DFT results

crystal; space group; system; experiment; theory; theoretical band gap [eV]
FeCo4Pd8; C2/m; at 8 GPa; -; HISS; 0.00
NpAs2 (neptunium diarsenide); Cmce; -; -; HSE06 hybrid DFT; 0.00
FePt3Pd12; P4/mmm; at 10 GPa; -; PBEsol+DMFT; 0.00
C3Cl3N3; C2/c; external pressure of 2 GPa; -; HSE06+D3; 5.08
C9H8ClNO3; P-1; external pressure of 1.5 GPa; -; DD-RSH-CAM; 5.95
delta-tungsten mononitride; P-6m2; +1.5% uniaxial deformation along [0001]; -; r2SCAN meta-GGA; 0.00
Cr4Sn; I4/m; -; -; OFR2; 0.00
ZnGeP2; Aem2; -; ZnGeP2 (chalcopyrite, I-42d): band gap 2.2 eV (0 K, direct); sX-LDA; 0.53
La3NiO; Pm-3m; -; -; HSE06 hybrid DFT; 0.00
C10H8Br2F2Sb2Pt; P-1; -; -; GAM; 0.36
TiNiGe; P-6m2; same cell size and shape as TiIrGe; -; r2SCAN meta-GGA; 0.00
D022 NbPd3; I4/mmm; -1.5% biaxial strain in the (110) plane; -; MS0; 0.00